ordered Cd0.25Hg0.25Mg0.125Zn0.375Se (Cm) by PBE => hole effective mass (harmonic mean over directions) 0.131 m₀, energy of mixing ΔE_mix (reference states: CdHgZn2Se4 and CdHgMg2Se4, both in space group Pmm2) 1.460 meV per atom
β-lead monoxide (Pbcm) by r²SCAN+D3(BJ) => computed band-gap energy 2.46 eV; vs experiment: band gap 2.67 eV (orthorhombic, 300 K, indirect)